Crystal, Symmetry, Case, Functional, Remark, Result
beta-trisilicon tetranitride, -, (Hf_Si–P_Si) defect complex, HSE, shallow levels aren't counted, maximum stable charge 1 e
4H-SiC, P63mc, Ga on Si's site next to Sc on Si's site, HSE, shallow levels aren't counted, maximum stable charge 0 e; lowest stable charge state -2 e
2H-aluminium nitride, -, (Ca_Al–Li_Al) defect complex, HSE, the host may rearrange around Ca_Al–Li_Al(+2); shallow levels aren't counted, maximum stable charge 2 e
hexagonal gallium mononitride, -, (C_N–Li_Ga) defect complex, HSE, C_N–Li_Ga(+5) can rearrange into a lower defect; C_N–Li_Ga(+5) may not be converged; C_N–Li_Ga can rearrange into a lower defect; shallow levels aren't counted, maximum stable charge 5 e